First-principles data

| Formula | System | Theory | Remark | Result |
|---|---|---|---|---|
| gaseous RuBr(CO)3 | name: bromotricarbonylruthenium | ωB97M-V//ωB97X-D3(BJ) | - | change in the cation's energy on relaxing from the neutral's geometry -1.03 eV; change in the anion's energy on relaxing from the neutral's geometry -0.19 eV |
| antiparallel bilayer of GaS on H-MoTe2 in AbA BaaB stacking | bottom-up stacking notation, uppercase anions, strained into a commensurate 1×1 cell | HSE06 on r2SCAN+rVV10 geometries | not checked against measurements | calculated band gap 1.47 eV |
| reaction Ru(cymene)(chd)(g) + 32 H2O(g) → Ru(s) + 16 CO2(g) + 43 H2(g) | chd: 1,3-cyclohexadiene, cymene: p-cymene | r2SCAN+rVV10//rev-vdW-DF2 | this method missed its lab check, putting depositions too far uphill | electronic reaction energy 19.33 eV; reaction free energy with each gas at 1 bar (200 °C) -1.75 eV; reaction free energy with each gas at 1 bar (300 °C) -4.55 eV; reaction free energy with each gas at 1 bar (400 °C) -7.47 eV |
| amorphous HfO2 with 6.7 OH per nm² | tetrakis(dimethylamido)hafnium adsorbed on a full inhibitor layer of trimethoxy(phenyl)silane (bound by SiPh(OMe)3 + H* → SiC8H11O2* + CH4O; 2.5 per nm²), less one molecule per cell,, 1.19 nm² cell | transition-state theory on HSE06-D3(BJ)//r2SCAN+rVV10 | not checked against measurements; one patch of a glass that a learned potential made; the reference layer relaxed to a lower form; with estimated vibrations | Arrhenius activation energy of molecular desorption (250 °C) 0.94 eV; log10 of the rate constant of molecular desorption in s⁻¹ (150 °C) 7.9; log10 of the rate constant of molecular desorption in s⁻¹ (250 °C) 10.1; log10 of the rate constant of molecular desorption in s⁻¹ (350 °C) 11.5 |